Simulation summary

* La2ScAlO6 (R-3), (11-20) surface, 8.3 Å film: PBEsol mean nearest-neighbour distance 1.997 Å, height difference between the highest and lowest nuclei in the film 7.475 Å, shortest nearest-neighbor distance 1.823 Å
* 4Hb-Se₂Ta, two-dimensional crystal, 2-layer: PBE+D3(BJ) mean nearest-neighbour distance 2.596 Å, z_max − z_min of the atomic positions 9.504 Å, mean interlayer spacing ⟨d⟩ 6.149 Å
* 2H-CuInO₂(112̄0) surface (P6₃/mmc, #194), 6.6 Å thin film: LDA mean nearest-neighbour distance 1.872 Å, height difference between the highest and lowest nuclei in the film 4.936 Å, shortest nearest-neighbor distance 1.793 Å
* CSTl₂V(112̄0) surface (P6̄m2, #187), 6.9 Å thin film: PBEsol mean nearest-neighbour distance 2.358 Å, height difference between the highest and lowest nuclei in the film 6.545 Å, shortest nearest-neighbor distance 1.779 Å
* Cu₂O(111) surface (Pn3̄m, #224), 7.4 Å thin film: PBEsol mean nearest-neighbour distance 1.831 Å, height difference between the highest and lowest nuclei in the film 6.151 Å, shortest nearest-neighbor distance 1.814 Å
* CSi₃(100) surface (Pmn2₁, #31), 8.4 Å thin film: PBEsol mean nearest-neighbour distance 1.860 Å, height difference between the highest and lowest nuclei in the film 6.696 Å, shortest nearest-neighbor distance 1.779 Å
* CoPd(100) surface (Pmmn, #59), 7.9 Å thin film: PBEsol mean nearest-neighbour distance 2.429 Å, height difference between the highest and lowest nuclei in the film 6.659 Å, shortest nearest-neighbor distance 2.353 Å
* GeRu₂Si(001) surface (P2₁, #4), 9.7 Å thin film: PBE mean nearest-neighbour distance 2.412 Å, height difference between the highest and lowest nuclei in the film 8.722 Å, shortest nearest-neighbor distance 2.336 Å
* CNTaTi(112̄0) surface (R3m, #160), 9.2 Å thin film: PBEsol mean nearest-neighbour distance 2.084 Å, height difference between the highest and lowest nuclei in the film 7.741 Å, shortest nearest-neighbor distance 1.995 Å
* Ta2WSi6 (C222), (001) surface, 19.7 Å film: PBE mean nearest-neighbour distance 2.555 Å, height difference between the highest and lowest nuclei in the film 17.66 Å, shortest nearest-neighbor distance 2.521 Å
* Mo₃N₂W(100) surface (Imm2, #44), 8.4 Å thin film: PBEsol mean nearest-neighbour distance 2.060 Å, height difference between the highest and lowest nuclei in the film 6.595 Å, shortest nearest-neighbor distance 1.976 Å
* MgS₃Zn₂(112̄0) surface (P3m1, #156), 3.9 Å thin film: PBEsol mean nearest-neighbour distance 2.252 Å, height difference between the highest and lowest nuclei in the film 2.487 Å, shortest nearest-neighbor distance 2.213 Å
* BrPbS₂Sb(100) surface (C2/m, #12), 6.8 Å thin film: r2SCAN mean nearest-neighbour distance 2.636 Å, height difference between the highest and lowest nuclei in the film 5.788 Å, shortest nearest-neighbor distance 2.343 Å
* AlBAs2 (R3m), (11-20) surface, 3.7 Å film: PBE mean nearest-neighbour distance 2.109 Å, height difference between the highest and lowest nuclei in the film 2.692 Å, shortest nearest-neighbor distance 1.986 Å
* TeZn, (101̄0)-oriented slab, ~11 Å thick, outermost Te replaced by S: PBEsol mean nearest-neighbour distance 2.445 Å, z_max − z_min of the atomic positions 8.026 Å, shortest interatomic distance between a substituted site and the remainder of the film 2.218 Å
* CGeSi₂(112̄0) surface (P3m1, #156), 8.6 Å thin film: PBEsol mean nearest-neighbour distance 2.009 Å, height difference between the highest and lowest nuclei in the film 8.334 Å, shortest nearest-neighbor distance 1.825 Å
* α-As(112̄0) surface, 17.1 Å thin film: PBE mean nearest-neighbour distance 2.477 Å, height difference between the highest and lowest nuclei in the film 14.97 Å, shortest nearest-neighbor distance 2.405 Å
* GeO₄Ti(100) surface (Cmmm, #65), 16.2 Å thin film: PBE mean nearest-neighbour distance 1.887 Å, height difference between the highest and lowest nuclei in the film 15.47 Å, shortest nearest-neighbor distance 1.817 Å
* AlO₃Y perovskite(100) surface, 8.0 Å thin film: PBEsol mean nearest-neighbour distance 1.935 Å, height difference between the highest and lowest nuclei in the film 7.132 Å, shortest nearest-neighbor distance 1.819 Å
* HfN₂W(101̄0) surface (P3̄m1, #164), 10.1 Å thin film: PBEsol mean nearest-neighbour distance 2.102 Å, height difference between the highest and lowest nuclei in the film 8.427 Å, shortest nearest-neighbor distance 2.051 Å
* CN₂NbW₂(100) surface (C2, #5), 6.1 Å thin film: PBEsol mean nearest-neighbour distance 2.072 Å, height difference between the highest and lowest nuclei in the film 4.894 Å, shortest nearest-neighbor distance 2.024 Å
* BiS₃Sb (C2/m, #12), two-dimensional crystal, 2-layer: PBE+D3(BJ) mean nearest-neighbour distance 2.567 Å, z_max − z_min of the atomic positions 15.68 Å, mean interlayer spacing ⟨d⟩ 8.947 Å
* Ge₄NbTi(110) surface (F222, #22), 4.3 Å thin film: PBEsol mean nearest-neighbour distance 2.590 Å, height difference between the highest and lowest nuclei in the film 3.713 Å, shortest nearest-neighbor distance 2.550 Å
* N₆NbTa₅(101̄0) surface (P6̄2m, #189), 13.5 Å thin film: r2SCAN mean nearest-neighbour distance 2.044 Å, height difference between the highest and lowest nuclei in the film 12.73 Å, shortest nearest-neighbor distance 1.934 Å
* B₂CS(112̄0) surface (R3m, #160), 5.8 Å thin film: PBEsol mean nearest-neighbour distance 1.616 Å, height difference between the highest and lowest nuclei in the film 4.792 Å, shortest nearest-neighbor distance 1.466 Å
* BGaNSb(112̄0) surface (R3m, #160), 7.0 Å thin film: PBEsol mean nearest-neighbour distance 1.782 Å, height difference between the highest and lowest nuclei in the film 6.144 Å, shortest nearest-neighbor distance 1.408 Å
* Mo₂Si₆W(001) surface (C222, #21), 6.6 Å thin film: PBE mean nearest-neighbour distance 2.538 Å, height difference between the highest and lowest nuclei in the film 4.506 Å, shortest nearest-neighbor distance 2.453 Å
* ClIn(001) surface (Cmcm, #63), 11.2 Å thin film: r2SCAN mean nearest-neighbour distance 2.801 Å, height difference between the highest and lowest nuclei in the film 8.645 Å, shortest nearest-neighbor distance 2.708 Å
* BiIn(110) surface (F4̄3m, #216), 9.7 Å thin film: PBE mean nearest-neighbour distance 2.953 Å, height difference between the highest and lowest nuclei in the film 7.942 Å, shortest nearest-neighbor distance 2.945 Å
* BrKO₃(112̄0) surface (R3m, #160), 15.1 Å thin film: PBE mean nearest-neighbour distance 1.910 Å, height difference between the highest and lowest nuclei in the film 13.93 Å, shortest nearest-neighbor distance 1.679 Å
* VS2 (P-3m1), sheet, 2 layers: PBE+D3(BJ) mean nearest-neighbour distance 2.332 Å, z_max − z_min of the atomic positions 8.591 Å, mean interlayer spacing ⟨d⟩ 5.631 Å
* GeSb₂Se₂Te₂ (R3m, #160), two-dimensional crystal, 2-layer: rev-vdW-DF2 mean nearest-neighbour distance 2.872 Å, z_max − z_min of the atomic positions 24.16 Å, mean interlayer spacing ⟨d⟩ 13.44 Å